Computed values

When the MgCoO3 (0001) surface [R-3] (18.0 Å film) is calculated with r2SCAN+rVV10, the vacuum work function is 7.19 eV. We ran DFT (LDA) on the (11-20) surface of In2TeSe [R-3m] (8.5 Å film) (remark: doubtful) and found that its vacuum work function is 4.46 eV. When the (010) surface of Ir2MnTe6 [C2/m] (4.0 Å film) is calculated with DFT (r2SCAN), the vacuum work function is 4.70 eV. When the SrAu2Zn2 (100) surface [P4/nmm] (6.8 Å film) is calculated with GAM, the vacuum work function is 3.45 eV. We ran DFT (r2SCAN) on the VNiGe (001) surface [Pnma] (14.0 Å film) and found that its vacuum work function is 4.53 eV. We ran vdW-DF-cx on the TiNbRu3Al (010) surface [Amm2] (4.3 Å film) and found that its vacuum work function is 4.35 eV. When the Zr4Al (110) surface [I4/m] (14.9 Å film) is calculated with r2SCAN+SOC, the vacuum work function is 3.35 eV. We ran hybrid DFT (HSE06) on the Ca5Ag (110) surface [P4/mmm] (10.7 Å film) and found that its vacuum work function is 2.82 eV. We ran DFT (LDA) on the AlSn4 (001) surface [Ccce] (6.6 Å film) and found that its vacuum work function is 4.35 eV. We ran DFT-PBEsol on the FeW3 (110) surface [Fm-3m] (4.4 Å film) and found that its vacuum work function is 4.77 eV. We ran N12 on the BaAu2 (110) surface [I41/amd] (9.4 Å film) and found that its vacuum work function is 2.46 eV. We ran DFT (r2SCAN) on a (100) film of CaScTaIr2 (about 9 Å thick) and found that its vacuum work function is 3.50 eV. When the TaNbW4 (11-20) surface [P-3m1] (9.0 Å film) is calculated with r2SCAN+SOC, the vacuum work function is 4.70 eV. When the (0001) surface of Ni3AuBi8 [R-3] (11.2 Å film) is calculated with WC (remark: doubtful: the cells may differ in a second way, such as a distortion that only some of them made, so their differences needn't come from the stated change), the vacuum work function is 3.99 eV. When the Ti3Rh2Pt2 (001) surface [C2/m] (18.8 Å film) is calculated with DFT-PBEsol, the vacuum work function is 4.49 eV. When the RuPtZnAl (110) surface [F-43m] (12.7 Å film) is calculated with r2SCAN+SOC, the vacuum work function is 4.85 eV.